DFT results

r2SCAN+rVV10 predicts that tetragonal Sn (100) on top of perovskite Ti3AlC (110) has an ideal work of separation of 3.20 J m⁻², a smallest cross-interface atomic separation of 2.80 Å and an interfacial contact potential of 0.728 eV.
r2SCAN+rVV10 with HSE06 band edges gives SnSe2/ZrSSe bilayer (remark: this method failed a lab check: barrier for holes) a ΔEv (ZrSSe relative to SnSe2) of 0.203 eV.